DFT results

According to TPSS, the (11-20) facet of ordered Sn0.2Ge0.8Se0.2Te0.8 [R3m, #160] (d_slab = 6.3 Å) has an ionization energy of 4.68 eV.

According to WC, the (0 1 0) facet of Cd3 S1 Se2 [Imm2, #44] (d_slab = 19.1 Å) has an ionization energy of 5.74 eV.